DFT results

r2SCAN shifted to the HSE06 gap run on Pb3O4 (lead oxide) (No. 55) finished: long-wavelength limit of the optical refractive index n_∞ = 2.38, high-frequency dielectric constant = 5.68, refractive index at 589 nm = 2.55, birefringence Δn at long wavelengths = 0.116, birefringence value (Δn) at λ = 589 nm = 0.122, direct-transition absorption onset at α = 1 × 10⁴ cm⁻¹ = 2.59 eV; vs measured: Pb3O4 (phase not stated): refractive index 2.42 (powder, at 589 nm, pigment); Pb3O4 (tetragonal, P42/mbc): size of the birefringence 0.01 (at 589 nm)
r2SCAN run on intermetallic Nb3V3Rh2 (No. 25) finished: Nb 4d PDOS at E_F (states/eV/Nb atom) = 0.47, V 3d PDOS at E_F (states/eV/V atom) = 0.79, Rh 4d PDOS at E_F (states/eV/Rh atom) = 0.33
r2SCAN run on Nb14WPt (Cmmm) finished: mean atomic volume = 17.6 Å3/atom
r2SCAN+rVV10 run on LiTl2InCl6 (Fm-3m) finished: calculated minimum direct band gap with spin-orbit coupling = 3.63 eV
r2SCAN+rVV10 run on Cs2Li2CdCl6 (cesium lithium cadmium chloride) (No. 12) finished: electron effective mass m_e* at 6° from the (001) normal = 0.41 m₀, effective electron mass in the b direction = 0.49 m₀, m_e* at 6° from a = 0.80 m₀
r2SCAN+rVV10 run on C3H10Br3HgN (No. 14) finished: bulk modulus = 11 GPa
r2SCAN+rVV10 run on ZnSnSbAs (R3m) finished: C11 = 104 GPa, C12 = 33.9 GPa, C13 = 24.2 GPa, C33 = 97.1 GPa, C44 = 20.8 GPa, C14 = -7.2 GPa
r2SCAN+U shifted to the HSE06 gap run on CsCeNb2O7 (cesium cerium niobium oxide) (No. 123) finished: long-wavelength limit of the optical refractive index n_∞ = 2.02, high-frequency dielectric constant = 4.09, refractive index at 589 nm = 2.12, birefringence Δn at long wavelengths = 0.049, birefringence value (Δn) at λ = 589 nm = 0.119, direct-transition absorption onset at α = 1 × 10⁴ cm⁻¹ = 2.31 eV
r2SCAN+U run on LiNpSn2Br8 (lithium neptunium tin bromide) (No. 10) finished: average QTAIM charge of Li = 0.92 e, average QTAIM charge of Np = 2.01 e, average QTAIM charge of Sn = 1.22 e, average QTAIM charge of Br = -0.67 e
r2SCAN run on La8PtGe5 (lanthanum platinum germanide) (No. 82) finished: mean atomic volume = 29.2 Å3/atom
r2SCAN+U run on Mn3Ta2O8 (manganese tantalum oxide) (No. 88) finished: m_e*[001] = 5.8 m₀
r2SCAN+rVV10 run on BaLa2P (barium lanthanum phosphide) (No. 166) finished: μ_Ba = 0.20 μ_B, μ_La = 0.09 μ_B
HSE06 run on AgNiSnS4 (silver nickel tin sulfide) (No. 74) finished: calculated spin-resolved band gap (one channel) = 1.72 eV
r2SCAN+rVV10 run on TiAsTe4 (C2/m) finished: Ti 3d PDOS at E_F (states/eV/Ti atom) = 0.48, As 4s PDOS at E_F (states/eV/As atom) = 0.097, As 4p PDOS at E_F (states/eV/As atom) = 0.10, Te 5s PDOS at E_F (states/eV/Te atom) = 0.008, Te 5p PDOS at E_F (states/eV/Te atom) = 0.47
r2SCAN run on La2CuPtO6 (lanthanum copper platinum oxide) (No. 12) finished: electron DOS effective mass = 11 m₀, effective conduction band density of states (300 K) = 9.4e+20 per cm³, ΔE to next CB (same spin) = 1.32 eV, hole effective mass m_p* = 4.8 m₀, DOS effective mass m*_DOS (holes) = 8.0 m₀, N_V (300 K) = 5.7e+20 per cm³
r2SCAN run on intermetallic Ba2Mg6AgAl (No. 166) finished: formation enthalpy = -0.09 eV per atom